- GaAlP2 (P-4m2, #115), (001)-plane biaxial strain: +1%: DFT-PBEsol a 3.895 Å, c lattice constant 5.393 Å, calculated density 3.219 g/cm³, average nearest-neighbor distance 2.369 Å, shortest Ga nearest-neighbour distance 2.369 Å, largest Ga–ligand distance in the first coordination shell 2.369 Å
- ZrTiNb2N4 (I-4m2, #119): PET-MAD-S 1.6 (machine-learned potential) mean atomic volume 11 A^3/atom
- BaAlSi (P-6m2, #187): optB88-vdW mean density of states in a window of roughly ±0.2 eV centred on EF 0.544 states/eV per atom, average vF 4.431 10⁵ m/s
- In3NAs2 (I-4m2): PET-OMAD-S (machine-learned potential) mean atomic volume 23 A^3/atom